DFT results

| formula | symmetry | system | method | remark | result |
|---|---|---|---|---|---|
| cubic AsB | F-43m | C_As, energetically preferred configuration in each charge state | DD-r2SCAN | not checked against measurements | principal value of the isotropic elastic dipole tensor, P, for q = -1 and EF = E_VBM (positive = expansive) -15.2 eV |
| W(110) (clean surface) | - | reaction [C6H4N3]H* + HfCl4 → [C6H4N3]HfCl3* + HCl at a full inhibitor layer of benzotriazole (bound by benzotriazole → C6H5N3*; 2.0 per nm²), A = 1.48 nm² per cell | r2SCAN+rVV10 | not checked against measurements; an unconfirmed saddle | ETS relative to the separated reactants 0.09 eV; reaction barrier from the adsorbed state 1.52 eV |
| AlSb | F-43m | In_Al at the (111) intrinsic stacking fault, defect charge of 0 | r2SCAN (VASP) | - | V_rel (far from the fault) 9.8 Å³ |
| zb-Al0.67Sc0.33N:Hf with Hf on 6.25% of cation sites and compensating cation vacancies on 2.08% | - | fully relaxed Al28Sc16Hf3N48 supercell, one special quasi-random structure | r2SCAN+rVV10 | - | Bader charge of Al (average) 2.48 e; Bader charge of Sc (average) 1.87 e; Bader charge of Hf (average) 2.27 e; Bader charge of N (average) -2.21 e |
| process e⁻ + B(CO) → B⁻ + CO (DEA, gas phase) | - | - | CCSD(T)//ωB97X-D3(BJ) | not checked against measurements | thermodynamic threshold (T = 0 K) 0.49 eV |
| an isolated pair of neutral H and Pb atoms | - | lowest electronic state found, classical scattering by the repulsive part of the potential, by centre-of-mass energy | scalar-relativistic CCSD(T) | not checked against measurements | elastic momentum-transfer cross section Qm at 100 eV 1.29 Å²; elastic momentum-transfer cross section Qm at 300 eV 0.634 Å²; elastic momentum-transfer cross section Qm at 1000 eV 0.246 Å²; elastic momentum-transfer cross section Qm at 3000 eV 0.0896 Å² |
| AlFCl + F⁺ + 2e⁻ channel in the electron ionization of gas-phase AlF2Cl | - | - | ωB97M-V//ωB97X-D3(BJ) | not checked against measurements | thermodynamic threshold (T = 0 K) 24.06 eV |
| amorphous In-Ga-Zn-O (In:Ga:Zn = 2:2:1) | - | In atom (bonded to 6 O; 2.49 Å from the defect) at interstitial H (charge +1; as a hydroxyl; nearest metals Ga at 2.4 Å, In at 2.5 Å, Zn at 2.8 Å, Ga at 2.9 Å and In at 3.4 Å) | DFT-r2SCAN | not checked against measurements; a learned potential made the glass; without the cell's charged background, about 0.2 eV higher per unit of positive charge; with the core hole its sign may differ | ΔEB(In 1s, initial state) with respect to the pristine-film In average 0.02 eV; ΔEB(In 1s, initial state) with respect to the same site in the defect-free cell 0.34 eV |
| CH3C(CH)CHC(CH2)CH2 + O → CH3C(C)CHC(CH2)CH2 + OH reaction with all species adsorbed on Ru(10-15) | - | - | rev-vdW-DF2 | not checked against measurements | reaction energy with each species adsorbed separately -0.24 eV |
| a Ge vacancy near the interface of pseudomorphic Si0.75Ge0.25 on Si(001) | - | 0.7 Å into the Si0.75Ge0.25 from interface 1, at a site bonded to 4 Si, Fermi level at the VBM of Si0.75Ge0.25, against Ge | HISS | one site in one model; the defect moves or rebonds away from this site; not checked against measurements | defect formation energy E_f for q = -1 4.88 eV |
| hafnon (HfO4Si) | - | Ge_Hf, energetically preferred configuration in each charge state | DFT-r2SCAN | not checked against measurements | algebraically smallest eigenvalue of Pij, the elastic dipole tensor, in the -2 charge state with EF at the valence-band edge (positive if the crystal expands) 15.9 eV; median eigenvalue of Pij for q = -2 and EF = Ev (positive = lattice expansion) 15.9 eV; maximum principal elastic dipole, charge -2, EF − E_VBM = 0 (positive for expansion) 19.3 eV |
| amorphous In-Ga-Zn-O (In:Ga:Zn = 5:1:3) | - | Zn atom (bonded to 3 O; 3.06 Å from the defect) at an O vacancy holding two H (charge 0; as two H on metals; the missing O was bonded to 2 In and 1 Zn; nearest metals In at 2.1 Å, In at 2.1 Å, Zn at 2.2 Å, In at 3.2 Å and Zn at 3.2 Å) | DFT-r2SCAN | such values missed their lab check; a learned potential made the glass | C_Q(⁶⁷Zn) 57.2 MHz; ηQ 0.22 |